* MgCu2Zn3 (P63/mmc, No. 194): r²SCAN width of the hyperbolic region 0.00 eV, average interband contribution to Im(ε) in the 800–2500 nm range 38
* Sc4Ni2Zn5 (P2/m): r²SCAN nearest-neighbour spacing d(Zn–Zn) 2.51 angstrom, nearest-neighbour spacing d(Ni–Ni) 2.54 angstrom, minimum nickel–zinc bond distance d_min 2.55 angstrom, minimum scandium–nickel bond distance d_min 2.57 angstrom
* RhSeF (C2/m, No. 12): r2SCAN+rVV10 ⟨V_Bader⟩(Rh) 15.3 Å3, ⟨V_Bader⟩(Se) 22.2 Å3, ⟨V_Bader⟩(F) 12.6 Å3
* Rb2NaBi (P63/mmc): HSE06 calculated Eg 0.37 eV
* Cs6H5F (C2/m): r²SCAN non-SOC r2SCAN band gap 2.91 eV
* YCu4Ga8 (I4/mmm, No. 139): r²SCAN average Bader charge of Y 1.60 e, average Bader charge of Cu -0.24 e, average Bader charge of Ga -0.08 e
* Mg4RhPdGe2 (P-6m2): r²SCAN width of the hyperbolic region 0.30 eV, average interband contribution to Im(ε) in the 800–2500 nm range 18
* Sc3GaCN (P-3m1, No. 164): r²SCAN carbon site moment 0.14 μ_B